Computed values

We ran r²SCAN+rVV10 on Ba₂InAsSe₅ (No. 36) and found that its As 4s-band center vs. VBM (occupied states) is -9.90 eV, its number of electrons in occupied 4p states per As atom is 2.7, its number of electrons in occupied 4p states per Se atom is 4.9 and its Se 4p-band center vs. VBM (occupied states) is -1.79 eV.

We ran r²SCAN+rVV10 on Fr₃K₂H₅ (francium potassium hydride) (No. 12) and found that its convex hull distance ΔE_hull is 24 meV/atom, its volumetric mass density is 4.39 g cm⁻³ and its spin-orbit-corrected formation energy per atom is -0.239 eV/atom.

We ran r2SCAN on Mg₆HgCd₂ intermetallic (No. 189) and found that its intraband plasma frequency is 5.45 eV, its rms Fermi velocity ⟨v_F²⟩^(1/2) is 9.32 ×10⁵ m/s, its resistivity–mean free path product (ρλ) is 16.6 ×10⁻¹⁶ Ω m², its lowest plasma frequency ωp is 5.24 eV, its max. plasma freq. is 5.85 eV and its ρ0λ along the best axis is 15.1 ×10⁻¹⁶ Ω m².

When Ba3Cr2SbO9 (Ama2) is calculated with r²SCAN+U, the volume per atom is 13.3 Å^3/atom.

We ran r²SCAN shifted to the HSE06 gap on Pb4O(PO4)2 (P21/c) and found that its direct-transition absorption onset at α = 1 × 10⁴ cm⁻¹ is 4.64 eV, its theoretical excess of the optical onset over the energy gap is 0.23 eV, its direct-transition absorption onset at α = 10 × 10⁴ cm⁻¹ is 4.78 eV, its α at 589 nm (direct transitions only) is 0.00 per μm and its maximum theoretical PV efficiency for a 0.5-micrometer-thick absorber (direct absorption only) is 0.0 %.

When Hf₂TaAu intermetallic (No. 123) is calculated with r2SCAN, the CIE 1976 lightness is 78, the CIE a* is 0.00, the b* is 5 and the chroma in the CIE L*a*b* colour space is 5.

When MgMnP₂O₇ (No. 2) is calculated with r²SCAN+U, the formation energy per atom is -2.67 eV/atom.

We ran r²SCAN+rVV10 on C₃₂H₁₆GeI₄N₈ (No. 2) and found that its volume per atom is 12.4 Å^3/atom.